Computed values

Formula; System; Method; Remark; Result
reaction Ni(cyclo[C(CHCH3)CHCHCHCH])(EtCp)* → Ni(EtCp)* + cyclo[C(CHCH3)CHCHCHCH]* on Si-terminated NiSi2(111); -; harmonic transition-state theory on r2SCAN+rVV10//rev-vdW-DF2; the same calculation in rev-vdW-DF2 missed its lab check on barriers; "log10 of the forward rate coefficient in s⁻¹ at 200 °C 12.2; log10 of the forward rate coefficient in s⁻¹ at 300 °C 12.3; log10 of the forward rate coefficient in s⁻¹ at 400 °C 12.4; log10 of the site-normalized backward rate constant in s⁻¹ at unit coverages, 300 °C -4.3"
oxygen vacancy near the a-HfO₂/a-InGaZn₄O₇ interface; distance from interface 1 into the amorphous InGaZn₄O₇: 1.8 Å; HSE; "one site in one model; shallow levels aren't counted; a lower structure may be missing"; charge state stable throughout the band gap of amorphous InGaZn₄O₇ 2 e
reaction Ta(CH3O)5(g) + 2 SiH3N(CH3)2(g) → TaSi2(s) + 2 CH3NCH2(g) + 5 CO(g) + 23/2 H2(g); -; ωB97M(2) with measured sublimation enthalpies and rev-vdW-DF2's formation energy of the solid; the same calculation in ωB97M-V missed its lab check; enthalpy of reaction at 298 K 10.02 eV
surface reaction CH₂CCHC* + O* ⟶ CHCCHC* + OH* on the Ir(111) slab; -; r2SCAN+rVV10//rev-vdW-DF2; "the same calculation in rev-vdW-DF2 missed its lab check; a much lower path may exist"; activation barrier with respect to the separately adsorbed reactants 1.71 eV
single Au adatom on Au(111) under 3% biaxial compressive strain; -; r2SCAN+rVV10; this method missed its lab check on metal adatoms; E_ads (vs. isolated atom, negative = bound) -2.855 eV
S at the Rh(111)/Ti(0001) coincidence interface; Γ = 1/1.00 atoms/nm², 16:13 interface supercell, twisted by 13.9°, Ti lattice strained 1.6% and 1.6%; GGA-PBEsol; "the same calculation in r2SCAN missed its lab check; an idealized interface, with no sites tried inside the Ti; a lower, rearranged form isn't counted; the conductor would break within itself first"; change in ideal work of separation per segregant atom, Rice-Wang thermodynamic model, segregant on the Rh fracture surface (negative if embrittling) -2.13 eV
the reaction Ru(acac)3* + H* → Ru(acac)2* + Hacac* on Al-terminated RuAl(100); Hacac: acetylacetone (enol), acac: acetylacetonate; optB88-vdW//rev-vdW-DF2; "the same calculation in rev-vdW-DF2 missed its lab check; the path may rise further; only an estimate, as no saddle converged"; activation barrier with respect to the separately adsorbed reactants 0.27 eV
interface-adjacent H interstitial in the Al₂O₃/GaN(0001) heterostructure; 3.7 Å into the amorphous Al2O3 from interface 1, the Ga face, (0001), of GaN against Al2O3, bonded to 1 O at charge +1, bonded to 1 Al at charge -1, Fermi level at the VBM of GaN, against H2 molecules; HSE; "one site in one model; not checked against measurements"; "defect formation energy E_f for q = 0 2.40 eV; defect formation energy E_f for q = -1 3.42 eV"